Computed values

a (010)-oriented CuGe₂P₃ surface (space group Cc) (11.3 Å film) was studied in GGA-PBEsol, where its computed band gap equals 0.0 eV. Experimentally, bulk CuGe2P3 (phase not stated) has a band gap of 0.9 eV (298 K).

a (100)-oriented Al₂Fe₃B₂ surface (space group Cmmm) (4.3 Å film) was studied in HSE, where its computed band gap equals 0.0 eV.

Within HSE, a (112̄0)-oriented PbKP surface (space group P6₃mc) (8.3 Å film) is found to have a computed band gap of 0.9 eV.

Within vdW-DF3-opt1, a (101)-oriented In₄Sc₄Y₅ surface (space group I4/m) (4.4 Å film) is found to have a computed band gap of 0.0 eV.

a (010)-oriented Mn₃NaO₆ surface (space group C2/m) (12.6 Å film) was studied in HSE, where its computed band gap equals 1.2 eV.

a (101̄0)-oriented Nb₂YB₆ surface (space group P6/mmm) (9.4 Å film) was studied in PBEsol+DMFT, where its computed band gap equals 0.0 eV.

a (110)-oriented β-cristobalite-type GeO₂ surface (space group I4̄2d) (5.4 Å film) was studied in SCAN, where its computed band gap equals 2.9 eV. Experimentally, bulk GeO2 (amorphous) has an optical gap of 5.63 eV.

Within HSE12s, CrW₄V₅ (space group P4/mmm) is found to have a computed band gap of 0.0 eV.

Within r²SCAN, a (010)-oriented Ni₃Pd surface (space group C2/m) (3.9 Å film) is found to have a computed band gap of 0.0 eV.

a (001)-oriented Pb₂STe surface (space group C2/m) (14.3 Å film) was studied in HISS, where its computed band gap equals 1.1 eV.

The (100) surface of Nb2PdSi2 (space group P4/mbm) (12.8 Å film) was studied in HISS, where its computed band gap equals 0.0 eV.

Within PBEsol+DMFT, NiO2 (space group P63mc) is found to have a computed band gap of 1.1 eV.

SrCuZn3 (space group Cmcm) was studied in HSE, where its computed band gap equals 0.0 eV.

GaInSeS (space group Ima2) was studied in GGA-PBEsol, where its computed band gap equals 0.0 eV.

a (100)-oriented Al₂Cu₄Ag surface (space group I4/mmm) (6.0 Å film) was studied in vdW-DF2, where its computed band gap equals 0.0 eV.

Within WC, a (0001)-oriented Al₂Ag₄Mg surface (space group R3̄m) (20.8 Å film) is found to have a computed band gap of 0.0 eV.

Within DD-RSH-CAM, AgCuK₄Sb₂ (space group C2/m) is found to have a computed band gap of 1.9 eV.

Within HSE03, a (101̄0)-oriented PtPdGe surface (space group P6₃mc) (14.2 Å film) is found to have a computed band gap of 0.0 eV.

Within HSE, a (010)-oriented AlIn₂Sb₃ surface (space group Imm2) (13.5 Å film) is found to have a computed band gap of 1.3 eV.

a (111)-oriented ZrRb₂Br₆ surface (space group Fm3̄m) (6.1 Å film) was studied in HISS, where its computed band gap equals 4.6 eV.

MnAsS₄ (space group C2/m) was studied in HSE, where its computed band gap equals 0.0 eV.

Within LDA, a (001)-oriented CaO₂ surface (space group Immm) (9.1 Å film) is found to have a computed band gap of 1.8 eV.

a (010)-oriented Cd₅MgTe₆ surface (space group Cm) (20.6 Å film) was studied in vdW-DF2, where its computed band gap equals 1.0 eV.

a (100)-oriented SrSeO₃ surface (space group P2₁/m) (12.6 Å film) was studied in TASK (remark: doubtful), where its computed band gap equals 5.0 eV.